Computed values

According to DFT-LDA, a coherent, periodic (111) multilayer of perovskite-phase SrTiO3 and SrZrO3 (3:1 cation layers per repeat, no external stress) (remark: not checked against measurements) has a ΔEf w.r.t. 0.75 SrTiO3 + 0.25 SrZrO3 (both perovskite) of 65.2 meV per formula unit.